Formula & Space group & Case & Method & Remark & Result \\
\hline
interstitial O in a-InGaZnO4 at a reduced density of 5.24 g/cm³ & - & peroxide site, bond lengths at q = 0: O(1)–Ga 1.89 Å, O(1)–Zn 2.11 Å, O(2)–Ga 1.93 Å, O(2)–Zn 2.18 Å & HSE06 (relaxed in HSE06) & a learned potential made the glass; not checked against measurements, and a related check on crystals missed; one site in one model; a lower form of another sort isn't counted & effective Hubbard correlation energy U of the defect -1.62 eV \\
adsorbed N2 on Rh(111) & - & - & detailed balance with unit sticking on rev-vdW-DF2 & this method missed its lab check on binding energies & log10 k_des (s⁻¹) at 200 °C 9.1; log10 k_des (s⁻¹) at 300 °C 10.1; log10 k_des (s⁻¹) at 400 °C 10.8 \\
gaseous AlMe2(NHMe)⁺ & - & doublet, cation of: dimethyl(methylamido)aluminium & ωB97X-D3(BJ) & - & Hirshfeld charge on Al 0.72 e; Hirshfeld charge on each CH3 ligand -0.09 e; Hirshfeld charge on the methylamido ligand 0.45 e; spin population (Hirshfeld) of the aluminum atom 0.05; Hirshfeld spin on each CH₃ ligand 0; Hirshfeld spin population on the methylamido ligand 0.95 \\
hydroxylated monoclinic ZrO2(-111), with 4.5 bridging OH per nm² & - & C atom (bonded to 2 C and O) of intact adsorbed hexafluoroacetylacetone (enol), coverage 0.75 per nm² & HSE06 ΔSCF on r²SCAN+rVV10 geometries & not checked against measurements; at best metastable, as a reacted form is lower; a bond of the surface opens & C 1s binding energy shift relative to C bonded to O and 2 C in gas-phase Hhfac (heavy-atom neighbors at 1.23, 1.43 and 1.54 Å) -2.64 eV \\
Cu2O(100) with 5.6×10¹⁴ cm⁻² bridging OH (copper native oxide model) & - & reaction Ru(tmm)(CO)3 → Ru(tmm)(CO)2* + CO (Ru(tmm)(CO)3 = tricarbonyl(trimethylenemethane)ruthenium), surface cell area 1.43 nm², p = 10 Pa & transition-state theory on r²SCAN+rVV10 & not checked against measurements & Arrhenius activation energy for desorption of the gaseous product at 250 °C 0.55 eV; base-10 logarithm of the Arrhenius A factor for release of the gaseous product from the surface, in s⁻¹, at 250 °C 15.8; log10 of the desorption rate constant of the gaseous product in s⁻¹ at 250 °C 10.5 \\
scandium trialuminide (Al3Sc) & Pm-3m & L12 structure, in shear on (111) along [1-10], other stresses relaxed & r²SCAN & - & lowest vibrational frequency of a small supercell strained 17.5% in shear (rigid translations removed, imaginary shown as negative) 3.83 THz \\
bond scission in MoOI3* yielding MoOI2* + I* on hexagonal MoSi2(10-11) terminated by Si atoms & - & - & r²SCAN+rVV10//rev-vdW-DF2 & this method puts whole depositions too far uphill; the surface itself rearranges & ΔE_rxn (species adsorbed separately) -0.90 eV \\
H_i in a-In-Ga-O (In:Ga = 1:1) & - & hydroxyl form, q = +1, O bound to Ga/In at 1.90/2.08 Å, next-closest O to H 2.39 Å away & r²SCAN & a learned potential made the glass; this method's wavenumbers just missed their lab check & O-H stretching mode frequency (harmonic) 3741 1/cm; d(O–H) 0.966 Å; Bader charge on H 0.60 e \\